Simulation summary

Cu1 O6 Pt1 Ta1 [P42nm, no. 102] | DFT (r2SCAN) | mean atomic volume 10.8 Å3/atom